According to r2SCAN, a ruthenium atom occupying a nickel lattice site in MnP-type NiSi (Pnma, orthorhombic) (remark: not checked against measurements) has a lowest eigenvalue of the elastic dipole tensor (positive for lattice expansion) of 3.3 eV, an intermediate principal elastic dipole component (sign convention: positive = expansive) of 5.1 eV and a P1 (elastic dipole principal values ordered P1 ≥ P2 ≥ P3, positive for dilatation of the crystal) of 8.1 eV. According to DD-r²SCAN, a complex of a substitutional aluminum dopant and a substitutional nitrogen dopant in diamond cubic Si (Fd3̄m, cubic) (in its lowest form at each charge) has a minimum principal component of the elastic dipole tensor for q = 0 (positive = expansive) of -14.1 eV, a median of the three elastic dipole tensor eigenvalues for the defect with charge 0 (positive when the crystal tends to expand) of -14.1 eV and a largest principal value of the elastic dipole tensor in charge state 0 (positive for lattice expansion) of -12.9 eV. At the r2SCAN level, a zinc atom occupying a gallium lattice site in hexagonal GaN (in its lowest form at each charge) (remark: not checked against measurements) shows a minimum eigenvalue of the elastic dipole tensor P(q = -1), electron chemical potential at the VBM (positive for a defect that expands the host) of 1.0 eV, a second-largest principal value of the elastic dipole tensor Pij at q = -1 with the Fermi level at the valence band edge (positive sign for expansion) of 1.0 eV and a largest principal value of the elastic dipole tensor in charge state -1 with the Fermi level at the VBM (positive for lattice expansion) of 4.0 eV. At the HSE06 level, a germanium–silicon divacancy in zinc-blende SiGe (F4̄3m, cubic) (an ordered alloy, in its lowest form at each charge) (remark: the spin is unsure; not checked against measurements) shows a minimum eigenvalue of the elastic dipole tensor P(q = -3), electron chemical potential at the VBM (positive for a defect that expands the host) of -27.3 eV, a second-largest principal value of the elastic dipole tensor Pij at q = -3 with the Fermi level at the valence band edge (positive sign for expansion) of -15.7 eV and a largest principal value of the elastic dipole tensor in charge state -3 with the Fermi level at the VBM (positive for lattice expansion) of -13.0 eV. At the r2SCAN level, a complex of an aluminum atom occupying a zirconium lattice site and a hydrogen interstitial in baddeleyite (ZrO₂) (in its lowest form at each charge) (remark: not checked against measurements) shows a minimum principal component of the elastic dipole tensor for q = 0 (positive = expansive) of -11.6 eV, a median of the three elastic dipole tensor eigenvalues for the defect with charge 0 (positive when the crystal tends to expand) of -3.4 eV and a largest principal value of the elastic dipole tensor in charge state 0 (positive for lattice expansion) of 2.6 eV. At the r2SCAN level, a complex of an oxygen atom occupying a carbon lattice site and a vacant carbon site in B1 TaC (in the lowest form on its migration path) (remark: not checked against measurements) shows a lowest eigenvalue of the elastic dipole tensor (positive for lattice expansion) of -2.4 eV, an intermediate principal elastic dipole component (sign convention: positive = expansive) of -1.4 eV and a P1 (elastic dipole principal values ordered P1 ≥ P2 ≥ P3, positive for dilatation of the crystal) of -0.8 eV. According to DD-r²SCAN, a complex of a copper atom occupying a zinc lattice site and a hydrogen interstitial in B4 ZnO (in its lowest form at each charge) (remark: not checked against measurements) has a minimum eigenvalue of the elastic dipole tensor P(q = +1), electron chemical potential at the VBM (positive for a defect that expands the host) of 3.8 eV, a second-largest principal value of the elastic dipole tensor Pij at q = +1 with the Fermi level at the valence band edge (positive sign for expansion) of 9.7 eV and a largest principal value of the elastic dipole tensor in charge state +1 with the Fermi level at the VBM (positive for lattice expansion) of 9.8 eV. At the HSE06 level, a complex of a fluorine atom occupying an oxygen lattice site and a magnesium atom occupying a hafnium lattice site in HfZrO₄ (Pc, monoclinic) (an ordered alloy, in its lowest form at each charge) (remark: not checked against measurements) shows a minimum eigenvalue of the elastic dipole tensor P(q = -1), electron chemical potential at the VBM (positive for a defect that expands the host) of -1.3 eV, a second-largest principal value of the elastic dipole tensor Pij at q = -1 with the Fermi level at the valence band edge (positive sign for expansion) of 1.4 eV and a largest principal value of the elastic dipole tensor in charge state -1 with the Fermi level at the VBM (positive for lattice expansion) of 3.5 eV. According to DD-r²SCAN, As on Si's site next to B on Si's site in 4H-SiC (P63mc) (in its lowest form at each charge) (remark: not checked against measurements) has a minimum principal component of the elastic dipole tensor for q = 0 (positive = expansive) of -6.8 eV, a median of the three elastic dipole tensor eigenvalues for the defect with charge 0 (positive when the crystal tends to expand) of -6.8 eV and a largest principal value of the elastic dipole tensor in charge state 0 (positive for lattice expansion) of -6.2 eV. According to DD-r²SCAN, a substitutional arsenic dopant in diamond (C) (in its lowest form at each charge) has a minimum principal component of the elastic dipole tensor for q = 0 (positive = expansive) of 25.9 eV, a median of the three elastic dipole tensor eigenvalues for the defect with charge 0 (positive when the crystal tends to expand) of 38.5 eV and a largest principal value of the elastic dipole tensor in charge state 0 (positive for lattice expansion) of 38.5 eV. According to HSE06, a vacancy of Al next to a vacancy of N in wurtzite AlN (P63mc) (in its lowest form at each charge) (remark: not checked against measurements) has a minimum eigenvalue of the elastic dipole tensor P(q = -1), electron chemical potential at the VBM (positive for a defect that expands the host) of -2.2 eV, a second-largest principal value of the elastic dipole tensor Pij at q = -1 with the Fermi level at the valence band edge (positive sign for expansion) of 10.7 eV and a largest principal value of the elastic dipole tensor in charge state -1 with the Fermi level at the VBM (positive for lattice expansion) of 11.0 eV. At the r2SCAN level, a complex of an aluminum atom occupying a lanthanum lattice site and a fluorine atom occupying an oxygen lattice site in hexagonal La₂O₃ (in its lowest form at each charge) (remark: not checked against measurements) shows a minimum eigenvalue of the elastic dipole tensor P(q = +1), electron chemical potential at the VBM (positive for a defect that expands the host) of -12.0 eV, a second-largest principal value of the elastic dipole tensor Pij at q = +1 with the Fermi level at the valence band edge (positive sign for expansion) of -9.4 eV and a largest principal value of the elastic dipole tensor in charge state +1 with the Fermi level at the VBM (positive for lattice expansion) of 2.1 eV.